SmThGe2 [No. 63] was studied in PBEsol, where its mean formation energy of a set of vacancies equals 2.62 eV.